Computed values

Crystal, Symmetry, System, Theory, Minimum optical phonon frequency ω_min at the Γ point (imaginary modes negative) [cm-1]
PtAg3, Pm-3m, +1% uniaxial strain along [111], HSEsol, 116.1
rutile VO2, P42/mnm, at 10 GPa, HSE12s, -51.19